DFT results

In23.9Sn10.8Zr2.6O62.7 glass
functional: r2SCAN+rVV10
remark: a learned potential made the glass
density: 6.698 g cm⁻³
Young modulus: 118 GPa
average cation coordination number: 5.73
mean bond length ⟨d⟩: 2.130 angstrom
formation energy relative to the pure elements: -1.92 eV per atom

Si20.8Ba11.5Zr4.8O62.8 glass
functional: r²SCAN
remark: a learned potential made the glass
total dielectric constant (electronic + ionic): 9.79